Computed values

Within r²SCAN+U, Na2ScPuO6 (R-3) is found to have a formation enthalpy of -2.64 eV atom⁻¹.